Computed values

Compound	Space group	Functional	DD-r²SCANH Eg(min. direct) − Eg(fundamental) [eV]
Al3BN4	Cm	DD-r2SCANH	0.00
BaLa2ZnO5 (barium lanthanum zinc oxide)	I4/mcm	DD-r2SCANH with spin-orbit coupling	0.33
Cu2AlBS4	I-4	DD-r2SCANH with spin-orbit coupling	0.00
scheelite-type AgTcO4	I41/a	DD-r2SCANH with spin-orbit coupling	0.16
ZnBeTe2 (zinc beryllium telluride)	P-4m2	DD-r2SCANH with spin-orbit coupling	0.32
AgHg2GaS4 (silver mercury gallium sulfide)	Pmn21	DD-r2SCANH with spin-orbit coupling	0.00
In2Te2S	Cc	DD-r2SCANH with spin-orbit coupling	0.00
K3AuTe	Cmcm	DD-r2SCANH with spin-orbit coupling	0.00